gas-phase dissociative ionization e⁻ + HfCp2(OH)2 → HfCp2(OH)⁺ + OH + 2 e⁻ | PBE0-D3(BJ)//ωB97X-D3(BJ) (remark: not checked against measurements) | thermochemical threshold energy at 0 K: 10.16 eV
Cl⁻ formation from gaseous HfCl3(NCO) by electron-induced ion-pair dissociation, leaving HfCl2(NCO)⁺ | r2SCAN-D4//ωB97X-D3(BJ) (remark: not checked against measurements) | thermochemical threshold energy at 0 K: 9.27 eV
the gas-phase dissociative ionization e⁻ + SnCl(NMe2)2 → SnCl(NMe2)⁺ + NMe2 + 2 e⁻ | ωB97M-V//ωB97X-D3(BJ) (remark: not checked against measurements; a structure keeps a stray imaginary mode) | thermochemical threshold energy at 0 K: 8.50 eV
the gas-phase dissociative ionization e⁻ + Ru(acac)(CO)2 → Ru(CO)2⁺ + acac + 2 e⁻, acac: acetylacetonato | PBE0-D3(BJ)//ωB97X-D3(BJ) (remark: not checked against measurements) | thermochemical threshold energy at 0 K: 11.80 eV
the gas-phase dissociative electron attachment e⁻ + SiCl2(NEt2) → SiCl2⁻ + NEt2 | ωB97M-V//ωB97X-D3(BJ) (remark: not checked against measurements) | thermochemical threshold energy at 0 K: 1.02 eV
gas-phase dissociative ionization e⁻ + iPr-amd → (CH3)2CHNC(CH3)N + iPr⁺ + 2 e⁻, parent molecule: the neutral radical of the N,N'-diisopropylacetamidinato ligand | B2GP-PLYP-D3(BJ)//ωB97X-D3(BJ) (remark: not checked against measurements) | thermochemical threshold energy at 0 K: 10.42 eV
gas-phase dissociative ionization e⁻ + BCl2(NEtMe) → BCl(NEtMe)⁺ + Cl + 2 e⁻ | r2SCAN-D4//ωB97X-D3(BJ) (remark: not checked against measurements) | thermochemical threshold energy at 0 K: 11.38 eV
the gas-phase dissociative ionization e⁻ + CCl3I → CCl3 + I⁺ + 2 e⁻ | r2SCAN-D4//ωB97X-D3(BJ) | thermochemical threshold energy at 0 K: 11.79 eV
Cl⁻ formation from gaseous TaCl2Br by electron-induced ion-pair dissociation, leaving TaClBr⁺ | ωB97M-V//ωB97X-D3(BJ) (remark: not checked against measurements; a ground state's spin is unsure) | thermochemical threshold energy at 0 K: 8.86 eV
gas-phase dissociative ionization e⁻ + Mo(NtBu)(OH)2 → Mo(NtBu)(OH) + OH⁺ + 2 e⁻ | r2SCAN-D4//ωB97X-D3(BJ) (remark: not checked against measurements; a ground state's spin is unsure) | thermochemical threshold energy at 0 K: 17.10 eV
gas-phase dissociative electron attachment e⁻ + AsCl2(SMe) → AsCl2⁻ + SMe | PBE0-D3(BJ)//ωB97X-D3(BJ) (remark: not checked against measurements; a ground state's spin is unsure) | thermochemical threshold energy at 0 K: 0.82 eV
gas-phase dissociative electron attachment e⁻ + CMe → C + CH3⁻ | r2SCAN-D4//ωB97X-D3(BJ) (remark: not checked against measurements) | thermochemical threshold energy at 0 K: 3.77 eV
gas-phase dissociative ionization e⁻ + MoCp(NH2)2 → MoCp(NH2)⁺ + NH2 + 2 e⁻ | PBE0-D3(BJ)//ωB97X-D3(BJ) (remark: not checked against measurements; a ground state's spin is unsure) | thermochemical threshold energy at 0 K: 9.04 eV
gas-phase dissociative electron attachment e⁻ + ZrF3(NMe2) → ZrF2(NMe2) + F⁻ | r2SCAN-D4//ωB97X-D3(BJ) (remark: not checked against measurements) | thermochemical threshold energy at 0 K: 3.32 eV
dissociative electron ionisation of an isolated RuI(CO)3 molecule into RuI(CO)2⁺, neutral CO and 2 outgoing electrons | CCSD(T)//ωB97X-D3(BJ) (remark: not checked against measurements) | thermochemical threshold energy at 0 K: 9.59 eV
gas-phase dissociative ionization e⁻ + YMe → Y + CH3⁺ + 2 e⁻ | PBE0-D3(BJ)//ωB97X-D3(BJ) (remark: not checked against measurements; an atom's spin-orbit lowering may be too small) | thermochemical threshold energy at 0 K: 12.75 eV
the gas-phase dissociative ionization e⁻ + SnH3(NHtBu) → SnH3⁺ + NHtBu + 2 e⁻ | B2GP-PLYP-D3(BJ)//ωB97X-D3(BJ) (remark: not checked against measurements) | thermochemical threshold energy at 0 K: 10.49 eV
gas-phase dissociative ionization e⁻ + LaCl2(NEtMe) → LaCl(NEtMe) + Cl⁺ + 2 e⁻ | B2GP-PLYP-D3(BJ)//ωB97X-D3(BJ) (remark: not checked against measurements) | thermochemical threshold energy at 0 K: 18.30 eV
gas-phase reaction e + GeN → Ge⁺ + N + 2e, parent molecule: germanium mononitride | r2SCAN-D4//ωB97X-D3(BJ) (remark: not checked against measurements) | thermochemical threshold energy at 0 K: 11.45 eV
the gas-phase dissociative ionization e⁻ + SiOBr → SiO + Br⁺ + 2 e⁻ | PBE0-D3(BJ)//ωB97X-D3(BJ) (remark: not checked against measurements) | thermochemical threshold energy at 0 K: 13.21 eV
gas-phase dissociative ionization e⁻ + AlF3(py) → AlF3⁺ + pyridine + 2 e⁻, py: pyridine | ωB97M-V//ωB97X-D3(BJ) (remark: not checked against measurements) | thermochemical threshold energy at 0 K: 15.99 eV
electron-impact dissociative attachment of C5F12 gas forming CF3CF2CFCF2CF3 and F⁻, parent molecule: perfluoropentane | ωB97M-V//ωB97X-D3(BJ) (remark: not checked against measurements) | thermochemical threshold energy at 0 K: 1.50 eV
the gas-phase ion-pair formation e⁻ + CH2(SiCl3)2 → SiCl3CH2⁺ (rearranged) + SiCl3⁻ + e⁻, parent molecule: bis(trichlorosilyl)methane | B2GP-PLYP-D3(BJ)//ωB97X-D3(BJ) (remark: not checked against measurements) | thermochemical threshold energy at 0 K: 9.72 eV
gas-phase ion-pair formation e⁻ + InCl(OiPr) → In(OiPr)⁺ + Cl⁻ + e⁻ | r2SCAN-D4//ωB97X-D3(BJ) (remark: not checked against measurements) | thermochemical threshold energy at 0 K: 6.82 eV
dissociative electron capture by gaseous ZrF2Cl2 to give ZrF2Cl⁻ and atomic chlorine | ωB97M-V//ωB97X-D3(BJ) (remark: not checked against measurements) | thermochemical threshold energy at 0 K: 3.85 eV
dissociative electron ionisation of an isolated Mo(PF3)2 molecule into Mo(PF3)⁺, neutral PF3 and 2 outgoing electrons | PBE0-D3(BJ)//ωB97X-D3(BJ) (remark: not checked against measurements; a ground state's spin is unsure) | thermochemical threshold energy at 0 K: 7.78 eV
gas-phase ion-pair formation e⁻ + PhOMe → Ph⁻ + OCH3⁺ (rearranged) + e⁻, parent molecule: anisole | ωB97M-V//ωB97X-D3(BJ) (remark: not checked against measurements) | thermochemical threshold energy at 0 K: 10.35 eV
reaction ZnH(OH)(g) + e⁻ → ZnH⁺(g) + OH⁻(g) + e⁻ | PBE0-D3(BJ)//ωB97X-D3(BJ) (remark: not checked against measurements) | thermochemical threshold energy at 0 K: 10.53 eV
dissociative electron capture by gaseous RuH2Cl to give RuH2⁻ and atomic chlorine | CCSD(T)//ωB97X-D3(BJ) (remark: not checked against measurements; a species has a lower, rearranged form) | thermochemical threshold energy at 0 K: 2.33 eV
reaction GeF(OH)3(g) + e⁻ → GeF(OH)2⁺(g) + OH⁻(g) + e⁻ | CCSD(T)//ωB97X-D3(BJ) (remark: not checked against measurements) | thermochemical threshold energy at 0 K: 11.15 eV
the gas-phase dissociative electron attachment e⁻ + SiH3(hfac) → SiH2(hfac) + H⁻, hfac: hexafluoroacetylacetonato | PBE0-D3(BJ)//ωB97X-D3(BJ) (remark: not checked against measurements) | thermochemical threshold energy at 0 K: 0.92 eV
gas-phase dissociative electron attachment e⁻ + SeMe(SMe) → SeMe⁻ + SMe | CCSD(T)//ωB97X-D3(BJ) (remark: not checked against measurements) | thermochemical threshold energy at 0 K: 0.65 eV